1. PtCdAl2 (P-3m1), (10-10) surface, 3.6 Å film: PBE density of states N(E) averaged over approximately EF ± 0.2 eV 0.595 states/eV per atom
2. L12 Pt3Fe (Pm-3m), (111) surface, 8.9 Å film: r2SCAN (remark: not the ground state; doubtful) density of states N(E) averaged over approximately EF ± 0.2 eV 0.821 states/eV per atom
3. bcc indium(110) slab, film thickness 10.8 Å: optB88-vdW (remark: doubtful) density of states N(E) averaged over approximately EF ± 0.2 eV 0.490 states/eV per atom
4. hexagonal rhodium monoboride(10-10) slab, film thickness 5.8 Å: PBEsol (remark: doubtful) density of states N(E) averaged over approximately EF ± 0.2 eV 0.244 states/eV per atom
5. Pt2GeSi (Pmn21), (100) surface, 3.6 Å film: PBEsol density of states N(E) averaged over approximately EF ± 0.2 eV 0.531 states/eV per atom
6. hexagonal LuThAl6(11-20) slab (P-6m2), film thickness 15.7 Å: r2SCAN density of states N(E) averaged over approximately EF ± 0.2 eV 0.414 states/eV per atom
7. Ni2MnGa (I4/mmm), (100) surface, 7.5 Å film: r2SCAN density of states N(E) averaged over approximately EF ± 0.2 eV 0.562 states/eV per atom, spin polarization around the Fermi energy -21.84 %, largest single-site spin moment (m_max) 4.043 Bohr magnetons
8. rock-salt TiC (Fm-3m): LDA density of states N(E) averaged over approximately EF ± 0.2 eV 0.152 states/eV per atom, average electron speed at the Fermi level 5.573 10⁵ m/s
9. hexagonal CoAg(11-20) slab (P-6m2), film thickness 4.1 Å: PBE density of states N(E) averaged over approximately EF ± 0.2 eV 0.966 states/eV per atom, spin polarization around the Fermi energy -60.86 %, largest single-site spin moment (m_max) 1.897 Bohr magnetons
10. FeB-type lanthanum monosilicide(010) slab (Pnma), film thickness 5.9 Å: PBE+D4 density of states N(E) averaged over approximately EF ± 0.2 eV 1.034 states/eV per atom
11. ScNbSi2 (Pmc21), (010) surface, 10.4 Å film: LDA density of states N(E) averaged over approximately EF ± 0.2 eV 0.690 states/eV per atom
12. Cu (Fm-3m), (111) surface, 4.1 Å film: PBE+D3 density of states N(E) averaged over approximately EF ± 0.2 eV 0.343 states/eV per atom